Computed values

Within r²SCAN+rVV10, the reaction O-H* + Ru(EtCp)2 → O-Ru(EtCp)* + EtCpH (Ru(EtCp)2 = bis(ethylcyclopentadienyl)ruthenium) at a full inhibitor layer of bis(dimethylamino)dimethylsilane (bound by SiMe2(NMe2)2 + H* → SiC4H12N* + C2H7N; 2.1 per nm²) on a-SiO₂ (4.1 OH/nm²) (1.45 nm² supercell) (remark: one patch of a glass that a learned potential made; the slab has a lower form) is found to have a Bader partial charge on the reacting O atom in the transition-state structure of -1.47 e, a Bader partial charge on the reacting H atom in the transition-state structure of 0.42 e, a Bader partial charge on the reacting Ru atom in the transition-state structure of 0.77 e and a Bader partial charge on the reacting C atom in the transition-state structure of -0.20 e.